First-principles data

[r²SCAN+rVV10] hexagonal Cd(0001)/orthorhombic AgCuS(001) interface (remark: this method failed a lab check: work of separation): ideal work of separation = 1.15 J/m²
[a dielectric-dependent hybrid with spin–orbit coupling] SrZr0.75Ti0.25O3/Ca0.5Pb0.5SnO3 on SrZr0.75Ti0.25O3(001): valence band offset E_v(SrZr₀.₇₅Ti₀.₂₅O₃) − E_v(Ca₀.₅Pb₀.₅SnO₃) = -0.948 eV, calculated band gap of SrZr₀.₇₅Ti₀.₂₅O₃ = 4.709 eV, calculated band gap of Ca₀.₅Pb₀.₅SnO₃ = 3.249 eV